Calculated properties

r2SCAN on HSE06 geometries predicts that hafnium-site lanthanum neighboring hafnium-site zirconium (LaHf–ZrHf) in o-HfO<sub>2</sub> (Pca2<sub>1</sub>, #29) (charge 0, spin 1/2, about C1 symmetry, nucleus: O with 1 O at 2.08 Å and 4 Hf at 2.19 to 2.32 Å, 2.08 Å from the atom with the most spin) (remark: a lower, rearranged state exists; the electron may be partly the host's own) has an eQV_zz/h at the ¹⁷O nucleus of -5.77 MHz and a Voronoi atomic spin population ρ of 0.372 electrons.

PBEsol on HSE06 geometries predicts that zirconium-site niobium neighboring zirconium-site scandium (NbZr–ScZr) in monoclinic ZrO<sub>2</sub> (charge -1, spin 1/2, about C1 symmetry, nucleus: O with 1 Nb at 2.13 Å and 3 Zr at 2.16 to 2.28 Å, 2.13 Å from the atom with the most spin) (remark: the sign means little, as η is near 1) has an eQV_zz/h at the ¹⁷O nucleus of 1.09 MHz.

r2SCAN on HSE06 geometries predicts that aluminum-site hafnium neighboring an oxygen monovacancy (HfAl–VO) in alpha-Al<sub>2</sub>O<sub>3</sub> (R-3c, #167) (charge -1, spin 1, about C1 symmetry, nucleus: O with 4 Al at 1.85 to 2.08 Å, 3.24 Å from the atom with the most spin) (remark: the ground state is unsure) has an eQV_zz/h at the ¹⁷O nucleus of 2.17 MHz and a Voronoi atomic spin population ρ of 0.056 electrons.